Task: estimate the PET-OMat-S (machine-learned potential) result for the neutral point defect P(In) (site 3 of 5) in In5PAs4 in No. 8 (30-atom host supercell, chemical potentials taken from the elemental phases).
Answer: formation energy 1.81 eV